ordered Si0.5Ge0.25Sn0.25 (space group #156) | RPBE (remark: doubtful: it includes the strain energy of another functional's geometry) | enthalpy of formation: 0.14 eV per atom
ordered Hf0.5Zr0.5N (space group #123) | PET-OMat-S (machine-learned potential) | Hill shear modulus: 131.6 GPa | VRH-averaged elastic modulus E: 335.3 GPa | ΔE_mix vs. Fm-3m ZrN and Fm-3m HfN: 1.503 meV atom⁻¹ | Poisson's ratio ν_H in the Hill approximation: 0.274 | longitudinal sound velocity v_l (polycrystalline): 6.374 km s⁻¹ | transverse acoustic velocity v_T in polycrystalline form: 3.558 km s⁻¹
B2 FeCo, (110)-oriented surface, 10.0 Å film | PBE | net spin moment: 2.26 μB per atom
2H-cadmium iodide, 2D sheet, 4 layers | PBE+D3(BJ) | mean nearest-neighbour distance: 3.000 Å | thickness d from the bottommost to the topmost atom: 24.01 Å | average interlayer spacing: 6.846 Å